DFT results

BaAgF5 (P-1)
functional: r²SCAN
remark: doubtful
electron effective mass m*: 3.79 m0

tetragonal Zr3Pd4P2As2 (I-42m, tetragonal)
functional: HSE
electron effective mass m*: 0.44 m0